Calculated properties

[HISS] V_O with NH added near the interface between amorphous Al₂O₃ and β-Ga₂O₃(2̄01), at a depth of 1.1 Å in amorphous Al₂O₃ from interface 1 (remark: one site in one model; the passivant doesn't stay bonded at the defect; includes a wider rearrangement of the stack; the same calculation in HSE06 missed its lab check): (+6/+3) charge-state transition level above the valence-band edge of β-Ga₂O₃ = 1.19 eV, (+3/0) charge-state transition level above the valence-band edge of β-Ga₂O₃ = 2.26 eV